Simulation summary

r2SCAN predicts that Ag2Sb2MnSe6 (C2/m) has a mean distance from the Se site to its first shell of neighbours of 2.776 Å.